Computed values

Y7Ni2B4C7 in I4/mmm, tetragonal by r2SCAN meta-GGA → net magnetization 0.00 μ_B/atom
PaB12 in Fm-3m by DFT (PBEsol) → net magnetization 0.00 μ_B/atom
OsC2O2I3 in Cm, monoclinic by r2SCAN+rVV10 → net magnetization 0.00 μ_B/atom
Fe2MoO6 in C2, monoclinic by r2SCAN+U → net magnetization 0.00 μ_B/atom
La2ZrTe6 in P-62m, hexagonal by DFT (PBE) → net magnetization 0.00 μ_B/atom
Ag2FeGeSe4 in I-42m, tetragonal by r2SCAN meta-GGA → net magnetization 0.00 μ_B/atom
K3AgCoO4 in C2 by r2SCAN meta-GGA → net magnetization 0.00 μ_B/atom
CaMn2O4 in P21/m, monoclinic by r2SCAN+U+rVV10 → net magnetization 0.00 μ_B/atom
SrCaHf2O6 in I-42m, tetragonal by r2SCAN meta-GGA → net magnetization 0.00 μ_B/atom
RbTlTe2 in I4/mcm, tetragonal by DFT (PBE) → net magnetization 0.00 μ_B/atom
K2TlGdO4 in R-3m, rhombohedral by r2SCAN meta-GGA → net magnetization 0.00 μ_B/atom
Fe4O6·3H2O in P1, triclinic by r2SCAN+rVV10 → net magnetization 0.00 μ_B/atom